DFT results

crystal	space group	functional	remark	ΔHf [eV atom⁻¹]
Mg4Pt3AuAlGa	P1	optB88-vdW	doubtful: it includes the strain energy of another functional's geometry	-0.77
C3Si5Sn2	No. 44	optB88-vdW	doubtful: it includes the strain energy of another functional's geometry	0.22
AsBeLi	No. 186	r2SCAN	-	-0.56
CuTa5	No. 65	optB88-vdW	-	0.12
AuPdTi	No. 107	SCAN	-	-0.78
Cu2NiSi	No. 139	PBEsol	-	-0.24
MgRhPtAl	F-43m	RPA@r2SCAN	-	-0.93
CGa2Hf6	No. 123	LDA	doubtful: it includes the strain energy of another functional's geometry	-0.40
AgKO4Zn3	No. 8	HSE06	-	-1.19
AsBr4La4P	No. 12	r2SCAN+D3(BJ)	-	-2.19
CuIrRu	No. 129	r2SCAN	-	0.04
AuCu2Ir6Ta3	No. 71	GAM	-	-0.29
GaMo2Ta	No. 123	r2SCAN	-	-0.09
NiAg4Sn	C2/m	LDA	doubtful: it includes the strain energy of another functional's geometry	0.08
BaCl2N6Sr	No. 6	PBEsol	-	-0.98
Cu2MnNi	No. 119	PBEsol	-	0.03
SSeTlY	No. 187	r2SCAN+rVV10	-	-1.70
BaFNaSe	No. 129	N12	-	-2.28
CaO6RuSr2	No. 87	r2SCAN+D3(BJ)-ATM	-	-2.45
MgAl2Se4	P-42m	rSCAN	doubtful: it includes the strain energy of another functional's geometry	-1.16
InAlO3	R3c	HSE06	-	-2.37
As3Ba4PZn2	No. 8	r2SCAN	-	-1.15
LuAlSi2	P-3m1	LDA	doubtful: it includes the strain energy of another functional's geometry	-0.41
GeB2ZrS3O3	P1	HSE06	-	-1.62